Relaxed structures from a DFT study of an O vacancy near the interface of SiO2 on Ge(001)

They can include metastable forms and reference structures, such as a clean host or a free molecule. Learned potentials proposed many of the starting structures, and made any amorphous part.

A reaction's end (Ge96H5O70Si30, charge +1), relaxed in r2SCAN:
201
Lattice="11.3532 0 0 0 11.3532 0 -0.0758 -0.4005 28.642" pbc="T T T"
O 11.341 5.701 0.363
O 5.653 11.219 0.371
Ge 9.817 10.117 0.643
Ge 6.942 6.857 0.794
Ge 10.275 4.383 0.88
Ge 3.649 3.702 1.047
Ge 4.513 10.051 1.044
Ge 6.697 1.122 1.059
Ge 2.008 1.852 1.094
Ge 1.137 6.795 1.154
Ge 8.435 5.465 2.163
Ge 11.172 8.586 2.156
Ge 0.063 2.748 2.293
Ge 5.662 8.341 2.307
Ge 8.442 11.283 2.282
Ge 5.463 2.739 2.368
Ge 2.711 5.473 2.436
Ge 2.865 11.302 2.37
Ge 9.821 7.032 3.586
Ge 1.337 9.85 3.644
Ge 9.908 1.339 3.66
Ge 7.03 4.119 3.667
Ge 4.199 6.951 3.709
Ge 7.098 9.786 3.722
Ge 4.229 1.282 3.885
Ge 1.326 4.123 3.886
Ge 8.468 2.73 5.095
Ge 5.648 5.558 5.117
Ge 11.231 5.635 5.115
Ge 2.757 8.411 5.077
Ge 8.486 8.379 5.138
Ge 11.31 11.263 5.102
Ge 2.784 2.708 5.246
Ge 5.68 11.198 5.185
Ge 9.844 4.188 6.531
Ge 1.349 7.01 6.542
Ge 7.043 6.983 6.546
Ge 4.182 9.801 6.538
Ge 9.907 9.826 6.535
Ge 1.342 1.295 6.592
Ge 7.09 1.308 6.565
Ge 4.236 4.159 6.576
Ge 11.284 2.768 7.939
Ge 5.612 8.392 7.944
Ge 5.655 2.735 7.982
Ge 2.792 5.586 7.955
Ge 8.449 5.582 7.981
Ge 11.313 8.431 7.987
Ge 2.78 11.231 7.973
Ge 8.499 11.239 7.969
Ge 4.218 1.299 9.376
Ge 9.904 1.342 9.365
Ge 1.373 4.156 9.373
Ge 7.054 4.173 9.416
Ge 4.209 6.998 9.387
Ge 9.879 6.999 9.399
Ge 1.37 9.846 9.422
Ge 7.034 9.818 9.352
Ge 5.631 -0.13 10.789
Ge 11.315 -0.038 10.814
Ge 2.796 2.719 10.787
Ge 8.487 2.732 10.786
Ge -0.029 5.581 10.798
Ge 5.625 5.597 10.827
Ge 2.815 8.429 10.8
Ge 8.439 8.432 10.801
Ge 7.072 1.287 12.173
Ge 4.21 4.137 12.201
Ge 9.921 4.125 12.2
Ge 1.4 7.022 12.194
Ge 9.842 9.908 12.18
Ge 1.41 1.328 12.278
Ge 7.018 7.05 12.271
Ge 4.215 9.836 12.256
Ge 8.477 5.558 13.55
Ge 11.313 8.527 13.506
Ge 5.661 2.679 13.564
Ge 2.819 5.579 13.598
Ge 2.803 -0.136 13.718
Ge 8.448 -0.059 13.69
Ge -0.009 2.748 13.687
Ge 5.587 8.473 13.765
Ge 9.917 7.046 14.82
Ge 7.079 4.101 14.937
Ge 4.267 1.308 15.087
Ge 9.926 1.315 15.118
Ge 1.354 4.262 15.075
Ge 4.149 6.998 15.127
Ge 1.364 9.783 15.123
Ge 6.998 9.944 15.217
Ge 0.349 6.205 16.223
Ge 3.071 3.046 16.294
Ge 5.506 5.323 16.304
Ge 8.702 8.544 16.277
Ge 8.743 3.022 16.355
Ge 2.224 7.863 16.377
Ge 11.051 10.953 16.525
Ge 5.833 0.272 16.702
H 9.71 4.086 16.866
O 4.235 4.243 16.913
O 9.978 9.596 16.87
O 6.566 5.66 17.715
O 2.488 2.315 17.832
O 10.808 6.035 17.765
O 8.247 7.757 17.788
H 2.51 8.212 17.841
O 8.146 2.287 17.883
O 4.635 10.438 17.985
O 5.641 7.999 18.134
O 0.003 -0.009 18.248
H 3.787 10.85 18.207
Si 6.965 7.051 18.436
Si 6.782 1.75 18.503
O 1.231 4.48 18.691
O 5.752 2.906 18.903
Si 5.213 9.234 19.049
Si 2.181 3.255 19.113
Si 0.105 5.541 19.16
O 8.968 10.682 19.331
Si 10.581 10.732 19.542
O 3.51 3.929 19.711
O 6.521 9.773 19.759
O 6.992 0.921 19.859
O 0.769 6.82 19.903
O 11.027 9.213 19.876
O 7.288 6.962 20.039
O 4.037 8.883 20.044
Si 5.036 3.711 20.108
O 10.364 4.807 20.079
Si 7.639 10.836 20.212
O 1.543 2.385 20.317
O 5.616 5.174 20.359
O 10.892 0.309 20.825
Si 0.454 8.148 20.776
Si 6.877 5.81 21.12
O 9.529 2.542 21.215
O 8.044 4.708 21.244
Si 9.553 4.164 21.315
O 1.824 8.848 21.302
Si 3.352 8.355 21.421
O 5.149 2.961 21.538
O 3.349 6.733 21.476
O 1.642 4.516 21.833
O 7.882 10.659 21.778
Si 10.448 1.397 21.929
Si 1.6 2.87 21.872
O 11.026 7.661 22.111
Si 2.64 5.649 22.471
O 0.361 2.147 22.588
O 6.448 6.305 22.609
O 2.901 2.379 22.673
O 10.285 4.564 22.704
O 4.14 9.034 22.651
Si 4.257 3.234 22.873
O 9.674 0.637 23.128
O 3.852 4.789 23.127
Si 8.178 0.047 23.192
O 7.167 1.286 23.395
O 1.746 6.554 23.472
O 4.864 0.101 23.566
Si 0.342 7.381 23.572
Si 4.322 9.984 23.96
O 5.08 2.689 24.125
O 8.307 5.323 24.107
Si 7.027 6.278 24.142
Si 5.789 1.246 24.237
Si 9.891 5.114 24.171
O 0.61 8.817 24.248
O 10.662 6.508 24.441
O 7.929 10.335 24.371
O 7.484 7.78 24.487
O 2.874 10.19 24.625
O 5.455 9.357 24.939
Si 7.061 9.196 25.126
Si 1.601 9.489 25.323
O 10.207 4.1 25.389
O 6.106 5.697 25.362
O 6.082 0.993 25.812
O 8.288 2.423 26.062
O 0.765 10.563 26.207
O 2.189 8.311 26.263
Si 9.193 3.67 26.582
H 9.675 7.921 26.636
O 7.491 9.211 26.692
Si 6.869 2.046 26.766
O 6.001 3.432 26.844
Si 6.526 4.971 26.776
O 8.158 4.905 26.904
Si 8.664 8.481 27.559
Si 0.797 10.859 27.807
O 9.939 3.239 27.939
Si 2.441 8.359 27.854
O 1.67 0.841 28.069
O 5.94 5.766 28.069
O 7.213 1.467 28.217
O 3.944 8.83 28.19
H 3.931 3.662 28.257
O 2.094 6.917 28.455
O 1.45 9.509 28.484
O 10.734 -0.313 28.562
O 8.1 7.373 28.572

A reaction's end (Ge96H5O70Si30, charge +1), relaxed in r2SCAN:
201
Lattice="11.3532 0 0 0 11.3532 0 -0.0758 -0.4005 28.642" pbc="T T T"
O 11.349 5.692 0.366
O 5.657 11.212 0.376
Ge 9.819 10.116 0.632
Ge 6.942 6.854 0.801
Ge 10.277 4.378 0.88
Ge 4.514 10.046 1.047
Ge 6.696 1.121 1.058
Ge 2.012 1.848 1.101
Ge 3.653 3.697 1.055
Ge 1.14 6.791 1.157
Ge 8.438 5.461 2.167
Ge 11.172 8.583 2.153
Ge 0.064 2.744 2.297
Ge 5.663 8.337 2.314
Ge 8.445 11.281 2.277
Ge 5.466 2.734 2.375
Ge 2.714 5.47 2.442
Ge 2.868 11.298 2.376
Ge 9.826 7.029 3.588
Ge 1.338 9.844 3.647
Ge 9.91 1.333 3.663
Ge 7.034 4.113 3.672
Ge 4.201 6.946 3.717
Ge 7.103 9.783 3.723
Ge 4.232 1.277 3.892
Ge 1.328 4.12 3.891
Ge 8.472 2.724 5.102
Ge 5.652 5.552 5.124
Ge 11.235 5.631 5.121
Ge 2.76 8.406 5.084
Ge 8.491 8.376 5.141
Ge 11.313 11.258 5.107
Ge 5.686 11.193 5.19
Ge 2.787 2.705 5.252
Ge 9.849 4.183 6.537
Ge 4.189 9.796 6.544
Ge 9.912 9.82 6.542
Ge 1.347 1.29 6.597
Ge 7.094 1.301 6.575
Ge 4.239 4.153 6.584
Ge 1.354 7.004 6.55
Ge 7.049 6.979 6.551
Ge 11.29 2.764 7.947
Ge 5.659 2.729 7.992
Ge 2.797 5.581 7.966
Ge 8.455 5.577 7.986
Ge 5.617 8.385 7.952
Ge 11.319 8.427 7.996
Ge 2.787 11.227 7.978
Ge 8.503 11.231 7.979
Ge 4.222 1.292 9.388
Ge 9.91 1.336 9.371
Ge 1.38 4.149 9.383
Ge 7.06 4.169 9.423
Ge 4.217 6.992 9.4
Ge 9.884 6.992 9.407
Ge 1.382 9.842 9.428
Ge 7.038 9.807 9.366
Ge 5.634 -0.14 10.802
Ge -0.029 -0.043 10.817
Ge 2.802 2.713 10.802
Ge 8.489 2.724 10.791
Ge -0.019 5.579 10.807
Ge 5.632 5.588 10.84
Ge 2.827 8.43 10.812
Ge 8.446 8.419 10.817
Ge 7.077 1.28 12.181
Ge 4.223 4.125 12.219
Ge 9.926 4.117 12.202
Ge 1.412 7.021 12.202
Ge 9.856 9.903 12.181
Ge 1.417 1.313 12.291
Ge 7.018 7.041 12.292
Ge 4.225 9.83 12.281
Ge -0.028 8.527 13.513
Ge 5.647 2.638 13.587
Ge 8.497 5.55 13.565
Ge 2.837 5.583 13.605
Ge 2.813 -0.134 13.742
Ge 8.447 -0.081 13.686
Ge 0.004 2.757 13.691
Ge 5.61 8.478 13.796
Ge 9.929 7.05 14.829
Ge 7.044 4.105 14.938
Ge 4.272 1.286 15.135
Ge 9.955 1.27 15.104
Ge 1.37 4.27 15.076
Ge 4.158 7 15.147
Ge 1.385 9.767 15.137
Ge 7.022 9.957 15.241
Ge 0.365 6.21 16.221
Ge 3.07 3.042 16.3
Ge 8.764 3.016 16.276
Ge 5.505 5.33 16.343
Ge 8.71 8.538 16.293
Ge 2.24 7.863 16.409
Ge 11.076 10.931 16.543
Ge 5.715 0.123 16.787
O 4.245 4.229 16.933
O 9.989 9.589 16.893
H 9.679 4.029 16.965
O 6.609 5.633 17.723
O 10.786 6.018 17.744
O 2.435 2.337 17.818
O 8.256 7.749 17.8
H 2.519 8.213 17.868
O 4.731 10.435 17.907
O 8.153 2.231 18.014
O 5.638 7.946 18.139
O 11.3 0.046 18.256
Si 6.969 7.045 18.448
Si 6.633 1.625 18.53
H 8.784 2.366 18.745
O 1.212 4.497 18.699
O 5.757 2.899 18.914
Si 5.204 9.28 18.944
Si 2.156 3.261 19.108
Si 0.085 5.559 19.148
O 8.95 10.724 19.357
Si 10.567 10.738 19.549
O 3.496 3.917 19.703
O 6.532 9.697 19.76
O 6.944 0.876 19.908
O 0.748 6.836 19.883
O 11.009 9.218 19.86
O 7.323 6.928 20.044
O 4.046 8.886 19.975
Si 5.017 3.712 20.11
O 10.324 4.83 20.058
Si 7.603 10.775 20.237
O 1.504 2.41 20.317
O 5.602 5.173 20.347
O 10.902 0.3 20.838
Si 0.458 8.166 20.761
O 9.545 2.541 21.114
Si 6.867 5.796 21.116
O 8.012 4.661 21.242
Si 9.537 4.167 21.3
Si 3.372 8.381 21.347
O 1.831 8.863 21.264
O 3.347 6.753 21.441
O 5.133 2.963 21.537
O 1.629 4.546 21.825
O 7.869 10.622 21.802
Si 10.443 1.408 21.909
Si 1.578 2.901 21.868
O 11.034 7.678 22.1
Si 2.645 5.68 22.446
O 0.332 2.181 22.581
O 6.444 6.289 22.606
O 4.149 9.054 22.596
O 2.875 2.404 22.671
O 10.261 4.534 22.694
Si 4.239 3.248 22.869
O 9.64 0.683 23.106
O 3.849 4.809 23.106
Si 8.16 0.052 23.194
O 7.138 1.285 23.383
O 1.761 6.582 23.459
O 4.834 0.115 23.56
Si 0.346 7.389 23.56
Si 4.317 9.98 23.919
O 5.059 2.7 24.123
O 8.307 5.326 24.103
Si 7.029 6.285 24.135
Si 5.762 1.254 24.232
Si 9.888 5.105 24.163
O 0.588 8.815 24.262
O 10.673 6.491 24.412
O 7.939 10.355 24.392
O 7.492 7.79 24.457
O 2.871 10.16 24.597
O 5.458 9.36 24.898
Si 7.059 9.199 25.111
Si 1.603 9.481 25.319
O 10.203 4.094 25.384
O 6.112 5.715 25.364
O 6.066 1.004 25.805
O 8.281 2.424 26.06
O 0.783 10.567 26.205
O 2.188 8.306 26.264
Si 9.19 3.669 26.58
H 9.659 7.908 26.631
O 7.472 9.19 26.683
Si 6.858 2.052 26.76
O 5.998 3.442 26.836
Si 6.528 4.979 26.775
O 8.161 4.908 26.903
Si 8.652 8.477 27.554
Si 0.805 10.857 27.806
O 9.938 3.238 27.936
Si 2.442 8.355 27.855
O 1.677 0.839 28.075
O 5.944 5.77 28.071
O 7.198 1.471 28.212
O 3.946 8.827 28.193
H 3.94 3.655 28.266
O 2.096 6.914 28.458
O 1.453 9.506 28.485
O 10.738 -0.316 28.553
O 8.098 7.383 28.588

A reaction's end (Ge96H5O70Si30, charge +1), relaxed in r2SCAN:
201
Lattice="11.3532 0 0 0 11.3532 0 -0.0758 -0.4005 28.642" pbc="T T T"
O 11.346 5.694 0.367
O 5.654 11.212 0.376
Ge 9.819 10.115 0.634
Ge 6.942 6.858 0.8
Ge 10.278 4.378 0.887
Ge 3.652 3.697 1.049
Ge 4.515 10.045 1.049
Ge 6.701 1.115 1.058
Ge 2.011 1.849 1.098
Ge 1.141 6.794 1.149
Ge 8.44 5.467 2.165
Ge 11.174 8.583 2.151
Ge 0.066 2.743 2.299
Ge 5.664 8.338 2.316
Ge 8.446 11.277 2.281
Ge 5.468 2.735 2.367
Ge 2.715 5.472 2.435
Ge 2.867 11.298 2.372
Ge 9.828 7.03 3.587
Ge 1.338 9.845 3.644
Ge 9.91 1.333 3.662
Ge 7.034 4.116 3.666
Ge 4.201 6.945 3.715
Ge 7.104 9.782 3.725
Ge 4.233 1.277 3.885
Ge 1.331 4.121 3.888
Ge 8.47 2.726 5.096
Ge 5.653 5.551 5.12
Ge 11.235 5.63 5.117
Ge 2.758 8.406 5.08
Ge 8.492 8.374 5.141
Ge 11.313 11.257 5.105
Ge 2.788 2.703 5.248
Ge 5.684 11.193 5.187
Ge 9.847 4.182 6.532
Ge 1.353 7.004 6.545
Ge 7.047 6.978 6.55
Ge 4.186 9.795 6.54
Ge 9.913 9.818 6.54
Ge 1.346 1.289 6.594
Ge 7.093 1.303 6.567
Ge 4.243 4.149 6.579
Ge 11.285 2.761 7.942
Ge 5.615 8.386 7.949
Ge 5.66 2.725 7.99
Ge 2.799 5.578 7.954
Ge 8.453 5.574 7.983
Ge 11.319 8.424 7.994
Ge 2.784 11.225 7.975
Ge 8.502 11.232 7.97
Ge 4.221 1.287 9.385
Ge 9.904 1.332 9.369
Ge 1.381 4.147 9.369
Ge 7.061 4.164 9.422
Ge 4.213 6.987 9.389
Ge 9.881 6.991 9.403
Ge 1.378 9.84 9.427
Ge 7.038 9.814 9.357
Ge 5.634 -0.14 10.801
Ge 11.316 -0.047 10.815
Ge 2.794 2.707 10.791
Ge 8.486 2.717 10.796
Ge -0.017 5.571 10.793
Ge 5.631 5.588 10.83
Ge 2.824 8.42 10.805
Ge 8.444 8.428 10.804
Ge 7.068 1.279 12.193
Ge 4.219 4.119 12.201
Ge 9.944 4.106 12.194
Ge 1.396 7.022 12.195
Ge 9.846 9.904 12.185
Ge 1.414 1.31 12.284
Ge 7.023 7.043 12.271
Ge 4.229 9.811 12.27
Ge 8.508 5.556 13.522
Ge 11.313 8.523 13.516
Ge 5.633 2.654 13.591
Ge 2.827 5.571 13.584
Ge 2.803 -0.159 13.714
Ge 8.441 -0.082 13.697
Ge -0.009 2.723 13.704
Ge 5.624 8.472 13.795
Ge 9.904 7.051 14.826
Ge 7.122 4.085 14.89
Ge 4.281 1.228 15.11
Ge 9.911 1.292 15.131
Ge 1.337 4.3 15.068
Ge 4.114 7.011 15.126
Ge 1.364 9.778 15.133
Ge 6.996 9.974 15.257
Ge 2.966 2.928 16.24
Ge 5.622 5.411 16.232
Ge 0.336 6.233 16.242
Ge 8.686 8.543 16.293
Ge 8.728 3.003 16.37
Ge 2.217 7.88 16.418
Ge 11.046 10.937 16.534
Ge 5.7 0.126 16.831
O 4.386 4.097 16.876
H 9.693 4.061 16.899
O 10.006 9.55 16.875
H 4.845 3.617 17.617
O 6.581 5.638 17.716
O 2.465 2.34 17.839
O 10.779 6.026 17.767
O 8.241 7.735 17.795
O 8.051 2.311 17.875
H 2.523 8.214 17.875
O 4.673 10.402 17.875
O -0.026 0.01 18.244
O 5.622 7.941 18.151
Si 6.712 1.688 18.473
Si 6.954 7.049 18.461
O 1.18 4.468 18.71
O 5.651 2.879 18.861
Si 5.188 9.291 18.937
Si 2.158 3.27 19.131
Si 0.071 5.552 19.171
O 8.954 10.723 19.336
Si 10.566 10.743 19.543
O 3.508 3.99 19.637
O 6.527 9.75 19.706
O 6.95 0.933 19.868
O 0.755 6.831 19.888
O 11.004 9.22 19.872
O 4.057 8.89 19.995
Si 4.996 3.69 20.132
O 10.33 4.833 20.098
O 7.3 6.919 20.052
Si 7.598 10.831 20.194
O 1.598 2.389 20.357
O 5.632 5.122 20.379
O 10.912 0.316 20.82
Si 0.457 8.165 20.764
Si 6.879 5.788 21.143
O 9.533 2.538 21.203
Si 9.546 4.156 21.333
O 8.03 4.675 21.29
O 1.833 8.857 21.268
Si 3.374 8.384 21.36
O 5.053 2.904 21.53
O 3.36 6.753 21.455
O 1.658 4.53 21.829
O 7.846 10.656 21.763
Si 10.446 1.393 21.922
Si 1.594 2.886 21.911
O 11.039 7.671 22.105
Si 2.657 5.678 22.456
O 0.342 2.159 22.593
O 6.441 6.291 22.625
O 4.141 9.06 22.613
O 10.287 4.551 22.718
O 2.858 2.405 22.777
Si 4.232 3.239 22.906
O 9.665 0.622 23.108
O 3.869 4.809 23.112
Si 8.165 0.04 23.171
O 7.171 1.293 23.387
O 1.762 6.57 23.466
O 4.857 0.124 23.561
Si 0.353 7.39 23.564
Si 4.318 9.997 23.927
O 5.104 2.71 24.128
O 8.315 5.332 24.123
Si 5.796 1.255 24.233
Si 9.899 5.119 24.181
Si 7.026 6.275 24.156
O 0.609 8.823 24.25
O 10.678 6.51 24.433
O 7.922 10.334 24.357
O 7.474 7.779 24.494
O 2.872 10.197 24.603
O 5.447 9.366 24.914
Si 7.048 9.203 25.115
Si 1.609 9.497 25.314
O 10.214 4.112 25.405
O 6.109 5.69 25.376
O 6.088 0.996 25.807
O 8.293 2.428 26.064
O 0.775 10.57 26.204
O 2.204 8.323 26.256
Si 9.197 3.673 26.591
H 9.653 7.92 26.625
O 7.477 9.226 26.684
Si 6.876 2.042 26.767
Si 6.528 4.965 26.791
O 6.006 3.425 26.858
O 8.16 4.904 26.922
Si 8.647 8.49 27.549
Si 2.445 8.359 27.848
Si 0.803 10.86 27.804
O 9.941 3.232 27.947
O 1.674 0.843 28.072
O 5.937 5.756 28.084
O 7.223 1.451 28.214
O 3.949 8.818 28.199
H 3.93 3.655 28.258
O 2.085 6.916 28.441
O 1.458 9.51 28.481
O 10.739 -0.316 28.559
O 8.081 7.392 28.57

A reaction's end (Ge96H5O70Si30, charge +1), relaxed in r2SCAN:
201
Lattice="11.3532 0 0 0 11.3532 0 -0.0758 -0.4005 28.642" pbc="T T T"
O 11.347 5.69 0.363
O 5.652 11.21 0.368
Ge 9.825 10.112 0.645
Ge 6.945 6.859 0.804
Ge 10.281 4.373 0.88
Ge 6.706 1.11 1.044
Ge 3.654 3.691 1.044
Ge 4.514 10.04 1.038
Ge 2.013 1.845 1.1
Ge 1.143 6.788 1.144
Ge 8.445 5.463 2.159
Ge 11.178 8.575 2.151
Ge 0.064 2.736 2.294
Ge 5.66 8.333 2.311
Ge 8.444 11.273 2.281
Ge 5.473 2.727 2.356
Ge 2.716 5.464 2.429
Ge 2.868 11.29 2.367
Ge 9.831 7.019 3.584
Ge 1.341 9.836 3.641
Ge 9.909 1.326 3.659
Ge 7.037 4.108 3.657
Ge 4.201 6.936 3.708
Ge 7.101 9.773 3.719
Ge 4.238 1.268 3.875
Ge 1.331 4.112 3.881
Ge 8.47 2.716 5.091
Ge 5.651 5.539 5.111
Ge 11.235 5.617 5.112
Ge 2.758 8.393 5.075
Ge 8.489 8.361 5.132
Ge 11.311 11.246 5.098
Ge 2.788 2.691 5.236
Ge 5.681 11.18 5.179
Ge 9.849 4.169 6.527
Ge 1.352 6.989 6.538
Ge 7.048 6.962 6.541
Ge 4.186 9.781 6.533
Ge 9.91 9.804 6.529
Ge 1.347 1.276 6.583
Ge 7.091 1.287 6.556
Ge 4.24 4.136 6.569
Ge 11.287 2.745 7.934
Ge 2.793 5.559 7.948
Ge 5.614 8.368 7.938
Ge 5.655 2.705 7.975
Ge 8.451 5.557 7.976
Ge 11.313 8.405 7.981
Ge 2.781 11.208 7.965
Ge 8.496 11.214 7.959
Ge 7.036 9.791 9.348
Ge 4.216 1.272 9.372
Ge 9.9 1.314 9.352
Ge 1.377 4.129 9.369
Ge 7.058 4.138 9.404
Ge 4.213 6.966 9.377
Ge 9.882 6.97 9.395
Ge 1.373 9.819 9.409
Ge 11.306 -0.073 10.791
Ge 2.797 2.69 10.787
Ge 8.487 2.698 10.782
Ge -0.027 5.55 10.795
Ge 5.623 5.551 10.81
Ge 2.814 8.395 10.786
Ge 8.44 8.4 10.795
Ge 5.629 11.195 10.784
Ge 7.065 1.258 12.173
Ge 4.218 4.099 12.206
Ge 9.926 4.087 12.196
Ge 1.404 6.991 12.188
Ge 7.024 6.99 12.245
Ge 4.216 9.796 12.241
Ge 9.846 9.877 12.169
Ge 1.388 1.295 12.255
Ge 8.483 5.514 13.547
Ge 11.316 8.496 13.498
Ge 5.668 2.648 13.585
Ge 2.824 5.545 13.594
Ge 2.765 -0.186 13.676
Ge 8.448 -0.095 13.673
Ge -0.016 2.709 13.692
Ge 5.578 8.39 13.725
Ge 9.944 6.992 14.808
Ge 4.18 1.299 15.035
Ge 7.092 4.076 14.964
Ge 9.914 1.267 15.123
Ge 1.358 4.235 15.069
Ge 4.151 6.951 15.139
Ge 1.361 9.743 15.121
Ge 7.052 9.807 15.141
Ge 0.375 6.179 16.221
Ge 3.051 3.026 16.317
Ge 5.528 5.301 16.337
Ge 8.736 8.459 16.289
Ge 8.785 3.014 16.364
Ge 2.237 7.843 16.387
Ge 5.484 -0.173 16.505
Ge 11.049 10.915 16.514
H 9.801 4.082 16.764
O 4.304 4.144 16.897
O 9.973 9.561 16.865
H 6.313 0.999 17.581
O 2.446 2.34 17.846
O 6.554 5.644 17.769
O 10.814 6.037 17.752
O 8.265 7.707 17.803
H 2.516 8.185 17.848
O 4.602 10.378 17.823
O 8.277 2.409 17.99
O 5.663 7.995 18.141
O -0.034 0.007 18.218
Si 6.959 7.053 18.469
Si 6.956 1.944 18.722
O 1.172 4.463 18.754
Si 5.17 9.31 18.931
O 5.871 3.052 19.022
Si 2.187 3.277 19.137
Si 0.08 5.574 19.173
O 8.949 10.687 19.321
Si 10.563 10.759 19.526
O 3.528 4.018 19.621
O 6.458 9.909 19.674
O 0.764 6.859 19.884
O 11.018 9.251 19.882
O 7.117 1.024 20.004
O 4.056 8.892 19.992
O 10.301 4.907 20.097
O 7.299 6.995 20.071
Si 5.008 3.817 20.159
Si 7.628 10.846 20.219
O 1.653 2.396 20.379
O 5.562 5.275 20.465
O 10.876 0.379 20.776
Si 0.464 8.186 20.767
O 9.517 2.605 21.197
Si 6.865 5.88 21.178
Si 9.524 4.223 21.332
O 7.999 4.738 21.292
O 1.834 8.888 21.275
Si 3.371 8.405 21.37
O 3.342 6.781 21.487
O 5.04 3.012 21.556
O 1.664 4.554 21.843
O 7.867 10.59 21.779
Si 10.431 1.446 21.896
Si 1.609 2.909 21.923
O 11.036 7.693 22.102
Si 2.644 5.705 22.49
O 0.334 2.192 22.576
O 4.149 9.092 22.609
O 10.271 4.604 22.717
O 6.462 6.39 22.667
O 2.857 2.447 22.824
Si 4.228 3.293 22.939
O 9.656 0.654 23.074
Si 8.172 0.037 23.164
O 3.85 4.856 23.179
O 7.157 1.277 23.349
O 1.737 6.593 23.491
O 4.832 0.155 23.561
Si 0.334 7.42 23.57
Si 4.32 10.021 23.93
O 5.124 2.739 24.136
O 8.301 5.346 24.144
Si 5.795 1.274 24.217
Si 9.888 5.152 24.189
Si 7.032 6.315 24.199
O 0.596 8.856 24.246
O 10.649 6.552 24.442
O 7.951 10.355 24.375
O 7.502 7.801 24.58
O 2.877 10.199 24.614
O 5.465 9.4 24.906
Si 7.062 9.243 25.145
Si 1.603 9.508 25.316
O 10.216 4.138 25.405
O 6.104 5.71 25.401
O 6.104 1 25.787
O 8.301 2.438 26.052
O 0.773 10.579 26.21
O 2.186 8.323 26.252
Si 9.201 3.682 26.587
H 9.635 7.957 26.618
O 7.475 9.296 26.718
Si 6.886 2.042 26.755
Si 6.526 4.964 26.804
O 6.01 3.422 26.857
O 8.159 4.905 26.934
Si 8.638 8.516 27.557
Si 2.44 8.357 27.843
Si 0.803 10.861 27.811
O 9.946 3.23 27.939
O 1.677 0.842 28.074
O 5.932 5.737 28.106
O 7.231 1.44 28.198
O 3.947 8.817 28.186
H 3.926 3.644 28.25
O 2.087 6.913 28.437
O 1.457 9.508 28.482
O 10.743 -0.315 28.573
O 8.06 7.398 28.55
